Calculated properties

According to DFT (r2SCAN), Ba$_2$CaGa$_3$Pt$_4$ (P$\bar{4}$m2, tetragonal) has an interband ε2 (0.5 eV) of 69, an interband ε2 (0.75 eV) of 48, an interband ε2 (1 eV) of 20, an interband ε2 (1.25 eV) of 19, an interband ε2 (1.5 eV) of 18 and an interband ε2 (2 eV) of 12. At the DFT (r2SCAN) level, ordered Pd$_3$In$_{0.75}$Al$_{0.25}$ (P4/mmm, tetragonal) shows an interband ε2 (0.5 eV) of 32, an interband ε2 (0.75 eV) of 23, an interband ε2 (1 eV) of 25, an interband ε2 (1.25 eV) of 23, an interband ε2 (1.5 eV) of 30 and an interband ε2 (2 eV) of 30. According to DFT (r2SCAN), HfPd2Zn2 (C2/c) has an interband ε2 (3 eV) of 15 and an interband ε2 (5 eV) of 8.9. At the DFT (r2SCAN) level, GeLaRh (P2$_1$/c, monoclinic) shows an interband ε2 (3 eV) of 16 and an interband ε2 (5 eV) of 9.0. At the DFT (r2SCAN) level, Ba$_4$FO$_3$ (Pm$\bar{3}$m, cubic) shows an interband ε2 (0.5 eV) of 3.4, an interband ε2 (0.75 eV) of 2.2, an interband ε2 (1 eV) of 0.73, an interband ε2 (1.25 eV) of 0.69, an interband ε2 (1.5 eV) of 0.55 and an interband ε2 (2 eV) of 0.11. At the DFT (r2SCAN) level, Y2NiZn16 (R3m) shows an interband ε2 (3 eV) of 18 and an interband ε2 (5 eV) of 6.7. According to DFT (r2SCAN), N$_2$NbSn$_2$Ti$_3$ (P3m1, trigonal) has an interband ε2 (0.5 eV) of 48, an interband ε2 (0.75 eV) of 42, an interband ε2 (1 eV) of 31, an interband ε2 (1.25 eV) of 32, an interband ε2 (1.5 eV) of 24 and an interband ε2 (2 eV) of 16. At the DFT (r2SCAN) level, Pd$_2$ScSi$_2$ (Cmc2$_1$, orthorhombic) shows an interband ε2 (3 eV) of 12 and an interband ε2 (5 eV) of 8.3. At the DFT (r2SCAN) level, Al$_2$CuTi (P4/mmm, tetragonal) shows an interband ε2 (3 eV) of 16 and an interband ε2 (5 eV) of 12. According to DFT (r2SCAN), C$_3$ScTa$_2$ (Immm, orthorhombic) has an interband ε2 (3 eV) of 11 and an interband ε2 (5 eV) of 11. According to DFT (r2SCAN), BaGaMgSr (F$\bar{4}$3m, cubic) has an interband ε2 (0.5 eV) of 22, an interband ε2 (0.75 eV) of 42, an interband ε2 (1 eV) of 24, an interband ε2 (1.25 eV) of 20, an interband ε2 (1.5 eV) of 21 and an interband ε2 (2 eV) of 19. At the DFT (r2SCAN) level, BaGeRhSn$_2$ (I4mm, tetragonal) shows an interband ε2 (3 eV) of 13 and an interband ε2 (5 eV) of 7.5. According to DFT (r2SCAN), AgGa$_2$Ni$_2$ (P4/mbm, tetragonal) has an interband ε2 (0.5 eV) of 33, an interband ε2 (0.75 eV) of 21, an interband ε2 (1 eV) of 16, an interband ε2 (1.25 eV) of 14, an interband ε2 (1.5 eV) of 17 and an interband ε2 (2 eV) of 24. According to DFT (r2SCAN), Ba$_3$In$_3$Pt$_2$ (Cmcm, orthorhombic) has an interband ε2 (0.5 eV) of 66, an interband ε2 (0.75 eV) of 38, an interband ε2 (1 eV) of 22, an interband ε2 (1.25 eV) of 18, an interband ε2 (1.5 eV) of 15 and an interband ε2 (2 eV) of 10. According to DFT (r2SCAN), ordered Mg$_{2.5}$Zn$_{0.5}$Sn$_2$ (P4/mmm, tetragonal) has an interband ε2 (3 eV) of 10 and an interband ε2 (5 eV) of 1.5. According to DFT (r2SCAN), Ag$_3$AlY (P2$_1$/m, monoclinic) has an interband ε2 (0.5 eV) of 75, an interband ε2 (0.75 eV) of 72, an interband ε2 (1 eV) of 46, an interband ε2 (1.25 eV) of 33, an interband ε2 (1.5 eV) of 25 and an interband ε2 (2 eV) of 14.